DFT results

formula; space group; system; functional; remark; result
a-SiCN:H with 21 at.% H (modeled as Si₄₆N₃₂C₂₆H₂₈); -; reaction Si-H + NH3 → Si-NH2 + H2 of one molecule with one Si-H bond, for a representative 1.49 Å bond between the Si under attack (bound to 1 H, 1 N, 2 C) and the leaving-group H (bound to 1 Si); rev-vdW-DF2 on r2SCAN+rVV10 geometries; "barely checked against measurements; the glass is a bond-switching model; this glass's gap and easiest reactions may be those of defects; probably about 0.2 eV too low, to judge by coupled cluster on molecules; the highest of 2 saddles; a higher saddle may lie on the way"; ΔE‡ (relative to the separated gas molecule and glass) 1.73 eV
RhAl; #221; free-standing (110) nanofilm (thickness 1.89 nm), 9 monolayers, 300 K, transport along [001]; PBEsol on rescaled r2SCAN geometries; not checked against measurements; "ballistic Landauer conductance per unit width at μ − EF = -0.2 eV 12.5 G₀/nm; ballistic Landauer conductance per unit width at μ − EF = -0.1 eV 12.6 G₀/nm; ballistic Landauer conductance per unit width at μ − EF = +0.1 eV 13.5 G₀/nm; ballistic Landauer conductance per unit width at μ − EF = +0.2 eV 14.1 G₀/nm"
amorphous Al₂O₃ with 7.2 OH per 100 Å² of surface; -; "reaction O-[C4H12NSi]* + WF6 → O-WF5* + [C4H12NSi]F at a full inhibitor layer of bis(dimethylamino)dimethylsilane (bound by SiMe2(NMe2)2 + H* → SiC4H12N* + C2H7N; 1.8 per nm²), less one molecule per cell,, 10 Pa gas pressure, 1.11 nm² cell"; transition-state theory on rev-vdW-DF2//r2SCAN+rVV10; "not checked against measurements; an unconfirmed saddle; one patch of a glass that a learned potential made; other bonds change too; the slab has a lower form; with estimated vibrations"; "log10 of the net turnover frequency in s⁻¹ at 250 °C, neglecting competing reactions -1.3; log10 of the net turnover frequency in s⁻¹ at 400 °C, neglecting competing reactions -1.3; log10 of the net turnover frequency in s⁻¹ at 550 °C, neglecting competing reactions -1.3"
atomic hydrogen adsorbed as a layer on Ru(101̄1); -; supercell area of 0.93 nm²; rev-vdW-DF2; -; "Φ at 17.3 adsorbates per nm² 5.32 eV; average Bader charge per adsorbate at a coverage of 17.3 nm⁻² -0.19 e; Φ at 22.7 adsorbates per nm² 5.20 eV; average Bader charge per adsorbate at a coverage of 22.7 nm⁻² -0.15 e; Φ at 23.8 adsorbates per nm² 5.10 eV; average Bader charge per adsorbate at a coverage of 23.8 nm⁻² -0.14 e"
bare Mo(100) following sulfur adsorption, 2.5 × 10¹⁴ cm⁻² S added; -; 0.79 nm² supercell; r2SCAN+rVV10; "from a provisional projection; r2SCAN+rVV10's magnetism here may be an artefact"; "average back-bond ICOHP to Mo before surface modification (bonds that stay intact, surface Mo that receives 1 added S) -2.16 eV; final-state average ICOHP of the unbroken back bonds to Mo of surface Mo atoms having 1 added S neighbors -1.84 eV"
crystalline InGaZnO₄ (R3m) at a substitutional F doping level of 1.4×10²¹/cm³ (O-site fraction 2.78%); -; crystal with Ga and Zn in separate layers, periodic array of neutral dopants, site beside 1 Ga and 3 Zn, at the undoped r2SCAN lattice, site symmetry m, no spin-orbit coupling; TASK on r2SCAN geometries; "not checked against measurements; another form is close in energy, and other methods may prefer it"; penetration of the Fermi level into the conduction band 1.248 eV
CoAl; #221; free-standing (110) nanofilm (thickness 0.8 nm), 4 atomic layers thick, top surface covered by an ordered oxygen overlayer at 8.9 atoms nm⁻², T = 300 K, current ∥ [001]; PBEsol; not checked against measurements; "width-normalized ballistic conductance 10.2 G₀/nm; area-normalized ballistic conductance 0.989 ×10¹⁵ S/m²; ballistic conductance per unit area relative to bulk 2.03; conductivity normalised by its bulk value at the same constant τ 1.37; ballistic conductance ratio G/G_clean (same crystallographic direction) 1.07"
clean Cu(111); -; "reaction Hf(NEtMe)4 → C12H31HfN4* + H* (by C-H scission; Hf(NEtMe)4 = tetrakis(ethylmethylamido)hafnium) at a full inhibitor layer of butanethiol (bound by BuSH → C4H9S* + ½ H2; 6.1 per nm²), less one molecule per cell,, surface cell area 1.48 nm²"; rev-vdW-DF2//r2SCAN+rVV10; "not checked against measurements; a surface atom is drawn up, over an unknown barrier"; ΔE, separated reactants → adsorbed products 1.54 eV
non-polar orthorhombic (Pbcn) HfO2 with uncompensated vacancies on 3.12% of the O sites; -; clamped to the polar phase's (001) plane at 0% biaxial strain, in its own lowest orientation, Hf32O62 cell; PBEsol; not checked against measurements; "smallest pseudocubic lattice constant 5.014 angstrom; length of the middle pseudocubic axis 5.227 angstrom; longest pseudocubic axis 5.590 angstrom"
gas-phase dissociative electron attachment e⁻ + SiH(NMe2) → Si(NMe2)⁻ + H; -; -; r2SCAN-D4//ωB97X-D3(BJ); "not checked against measurements; a ground state's spin is unsure"; thermochemical threshold Eth(0 K) 2.77 eV
gaseous NiO2; -; name: nickel dioxide; ωB97M-V//ωB97X-D3(BJ); "the singlet is spin-contaminated, so the true gap may differ much; a ground state's spin is unsure"; singlet–quintet electronic energy gap, E(singlet) − E(quintet) 0.35 eV
W; #229; -; r2SCAN + Boltzmann transport with electron-phonon scattering; -; "phonon-limited electrical resistivity at 295 K 4.93 μΩ·cm; carrier mean free path of the electrons at 295 K, as the ρλ product over the electron-phonon resistivity 18.0 nm"
dissociative electron attachment to gas-phase CClBr yielding CCl⁻ + Br; -; -; PBE0-D3(BJ)//ωB97X-D3(BJ); not checked against measurements; thermochemical threshold Eth(0 K) 1.41 eV
monoclinic HfO₂; #14; point defect Liᵢ, overall spin moment 0 μB when the defect charge is +1, 1 μB when it is 0; DD-r2SCAN; "one charge is never the lowest (negative U); the host also self-traps holes; such values missed their lab check"; PL band width W(0 K) for hole capture by the 0 state 0.55 eV
Al(CH3CH(CH2)CH3)I2 adsorbed on Al-terminated Al3Ta(110); -; -; detailed balance with unit sticking on optB88-vdW//rev-vdW-DF2; the same calculation in rev-vdW-DF2 missed its lab check on binding energies; "log10 k_des (s⁻¹) at 200 °C -5.8; log10 k_des (s⁻¹) at 300 °C -1.7; log10 k_des (s⁻¹) at 400 °C 1.3"
the gas-phase ion-pair formation e⁻ + Mg(NEtMe)(OH) → Mg(NEtMe)⁺ (rearranged) + OH⁻ + e⁻; -; -; CCSD(T)//ωB97X-D3(BJ); not checked against measurements; thermochemical threshold Eth(0 K) 9.60 eV